Simulation summary

According to r²SCAN, the (0001) facet of Mn (P6_3/mmc) (9.9 Å thick film) has an average nearest-neighbor distance of 2.378 angstrom, a film thickness t from the outermost nuclear positions of 7.826 angstrom and a minimum nearest-neighbour distance of 2.357 angstrom.

According to r2SCAN+SOC, the (111) facet of AuCu3-type Ir3U (4.6 Å thick film) has a density of states within about 0.2 eV of the Fermi energy of 1.716 states/eV per atom.

According to TASK, a thin film exposing the (101) face of AgScAs2 (thickness: approx. 11 Å, indexing: ordered cell, substitution: Li for outermost Ag) has a workfunction of 2.54 eV.

At the r²SCAN level, the neutral point defect Va_Cu (site 1 of 3) in In2Cu9Sc (C2/m) (36-atom supercell) shows an average displacement of first-nearest-neighbor atoms away from the defect site of -0.035 angstrom and a maximum atomic displacement in the host lattice of 0.043 angstrom.

According to r²SCAN, the point defect As_N (3-fold site) in hexagonal W2N3 (site fraction 1/24) (remark: doubtful: it includes the strain energy of another functional's geometry) has a substitutional energy of -0.12 eV.

According to r2SCAN+rVV10+SOC, the point defect Pt_Au (next to 12 Pd) in Au3Pd8 (C2/m) (site fraction 1/9) (remark: doubtful: it includes the strain energy of another functional's geometry) has a substitutional energy of 0.22 eV.

At the PBEsol level, the (10-10) facet of Sn3Pt2RhLa3 (P-62m) (19.7 Å thick film) shows a workfunction of 2.83 eV.

At the HISS+SOC level, Bi2PdRuHf2 (I-42d) shows a CBM effective mass of 0.25 m_0.

At the PBEsol level, the (10-10) facet of Ni3Co (R-3m) (4.9 Å thick film) shows a density of states within about 0.2 eV of the Fermi energy of 1.492 states/eV per atom, a spin polarization around the Fermi energy of -76.15 % and a maximum site-projected spin moment of 1.887 Bohr magnetons.

According to optPBE-vdW, the (10-10) facet of Co3FeY2 (P6_3/mmc) (13.2 Å thick film) has a net spin moment of 0.76 μ_B/atom.

According to r²SCAN, the (001) facet of SnGe2 (Cmcm) (10.3 Å thick hydrogen-passivated film) has a density of states within about 0.2 eV of the Fermi energy of 0.041 states/eV per atom.

According to r²SCAN, the neutral point defect Va_Se (site 4 of 8) in ordered CuGa0.75Al0.25Se2 (P1) (32-atom supercell) has a calculated width of the largest electronic gap close to E_F of 1.012 eV and a calculated energy gap between occupied and unoccupied states of 1.012 eV.